| crystal | symmetry | case | theory | remark | result |
|---|---|---|---|---|---|
| La8Pt4Pd12Al15Ni | I-4m2 | - | HISS | - | density of states within about 0.4 eV of the Fermi level 0.560 states/eV per atom |
| Pd7In | Fm-3m | Hg_{In}, 1 out of 4 | DFT (LDA) | - | density of states within about 0.4 eV of the Fermi level 1.241 states/eV per atom |
| Ta3Mo5 | Im-3m | - | DFT (r2SCAN) | - | lattice constant a 6.401 Å |
| Ga3Al4PAs6 | Cm | Cd substituting for Ga (next to 2 As and 2 P), 1 in 6 | DFT-PBEsol | - | substitution energy 1.22 eV |
| Cu2SnCl6 | R-3 | sheet, 1L | DFT (LDA) | doubtful: it includes the strain energy of another functional's geometry | energy of formation -0.84 eV per atom |
| Sc5Se4S | Immm | (010) surface, 10.7 Å film | hybrid DFT (HSE06) | - | density of states within about 0.2 eV of the Fermi level 0.515 states/eV per atom |
| RuCoNi | C2/m | - | MACE-MPA-0 (machine-learned potential) | without LO-TO splitting | top optical phonon 239 cm⁻¹ |
| (001)-oriented SnF3 surface | Fm-3m | 4.3 Å thick layer | DFT (r2SCAN) | - | electron affinity 4.67 eV |
| Ba2MgB2S6 | C2/m | - | DFT-PBEsol | - | volume 21.8 Å³ per atom |
| BiSb3Se4Te2 | Cm | Cl_{Se} (site 2 of 4), 1 out of 12 | rVV10 | - | lattice constant a 7.409 Å; lattice constant b 4.298 Å; lattice constant c 19.53 Å; mean distance from the doped site to its 3 nearest neighbours 3.003 Å; change in volume per atom 1.133 % |
| (010)-oriented Cu3O2F2 surface | P21/c | 6.0 Å thick layer | DFT (r2SCAN) | - | surface energy 0.79 J/m² |
| (100)-oriented YCo2AlC surface | Cmcm | 3.8 Å thick layer | DFT (LDA) | doubtful | density of states within about 0.2 eV of the Fermi level 0.916 states/eV per atom |
| (100)-oriented Co2PtPd surface | P4/nmm | 8.0 Å thick layer | DFT (r2SCAN) | - | work function 4.92 eV |
| ordered Cd0.25Zn0.75S0.75Se0.25 | Pma2 | neutral V_{Se}, 32-atom simulation cell | hybrid DFT (HSE06) | - | computed widest gap near the Fermi level 2.752 eV; computed gap between filled and empty levels 2.752 eV |
| TaCo3 | I4/mmm | - | DFT-PBEsol | - | lattice constant a 3.600 Å; lattice constant c 7.263 Å |
| cubic pyrochlore Ca2Nb2O7 | - | Sn_{Nb}, 1 out of 8 | DFT (r2SCAN) | - | net spin moment of the cell 1 μB; largest spin moment on one atom 0.248 μB |
| CoNiCuAl3 | P4mm | Fe_{Ni}, 1 out of 4 | DFT (r2SCAN) | - | density of states within about 0.4 eV of the Fermi level 0.311 states/eV per atom; spin polarisation near the Fermi level 8.66 % |
| Mg2CrMn3S8 | R-3m | neutral Cr_{Mg}, 28-atom supercell, elemental reference states | PET-OMat-S (machine-learned potential) | - | defect formation energy 1.60 eV |
| Ca3Mg4Y2 | - | (0001) film, about 10 Å thick (on the ordered crystal's own axes) | DFT (r2SCAN) | - | computed band gap 0.00 eV |
| (100)-oriented Hf2Ga5 surface | P4/mbm | 9.3 Å thick layer | DFT (r2SCAN) | - | density of states within about 0.2 eV of the Fermi level 0.684 states/eV per atom |
| PdNiGe | P31m | Ga_{Ge} (next to 6 Ni and 3 Pd), 1 out of 9 | DFT (r2SCAN) | - | substitution energy 0.13 eV |
| ordered PtS0.25SeTe0.75 | Cm | neutral V_{Se} (site 4 of 4), 24-atom supercell, elemental reference states | hybrid DFT (HSE06) | doubtful: it includes the strain energy of another functional's geometry | defect formation energy 1.73 eV |
| (110)-oriented Hf5In surface | P4/mmm | 8.8 Å thick layer | rev-vdW-DF2 | - | density of states within about 0.2 eV of the Fermi level 1.185 states/eV per atom |
| Sr2LiAgTe2F2 | P-4m2 | - | DFT (r2SCAN) | - | volume 22.5 Å³ per atom |
| (11-20)-oriented ordered InP0.75As0.25 surface | P3m1 | 4.2 Å thick layer | DFT (r2SCAN) | - | computed smallest direct gap 2.245 eV |
| Ti2Mo3S10 | Cm | sheet, 2-layer stack | DFT (r2SCAN) | - | work function 6.21 eV |
| TiPd4 | I4/m | - | MEAM (force field) | - | volume 14.9 Å³ per atom |
| Sr2Zn3Ga4Si | P-4m2 | neutral V_{Ga} (site 3 of 3), 30-atom simulation cell | r2SCAN+rVV10 | - | density of states within about 0.4 eV of the Fermi level 0.295 states/eV per atom |
| Y4SiSeS2 | P2/m | N_{S} (site 1 of 2), doped with 25% nitrogen | MVS | - | density of states within about 0.4 eV of the Fermi level 0.283 states/eV per atom |
| FeCo2B | - | (010) film, about 10 Å thick, with Pd for the outermost Co | DFT (LDA) | - | net moment 0.86 μB per atom |
| alpha-As2Te3 | C2/m | Nb_{As} (3-fold site), 1 out of 12 | DFT (LDA) | doubtful | net spin moment of the cell 0.463 μB; largest spin moment on one atom 0.196 μB |
| MoO2Cl2 | Cc | neutral Mo_{i}, 30-atom simulation cell | rVV10 | doubtful: the result may have an error that comes from the set-up or the analysis | largest spin moment on one atom 1.789 μB |